Computed values

formula & space group & system & functional & result \\
\hline
BeB2N2 & Pnnm, orthorhombic & - & r2SCAN meta-GGA & compression modulus 291 GPa \\
MoFeLaBaO6 & P-42c, tetragonal & - & r²SCAN+U & E_form -2.7 eV per atom \\
AlSr2S3 & P21, monoclinic & - & r2SCAN meta-GGA & E_form -1.9 eV per atom \\
Ba3B19O7 & Pmn21, orthorhombic & spin polarisation off & r2SCAN meta-GGA & volume per atom 10 Å3/atom \\